According to r²SCAN+rVV10 shifted to the HSE06 gap, C8H13NO3S (P21) has a refractive index at long wavelengths of 1.64, an electronic permittivity of 2.69, a refractive index at 589 nm of 1.66, a birefringence at long wavelengths of 0.059, a birefringence at 589 nm of 0.070 and a Abbe number of 43.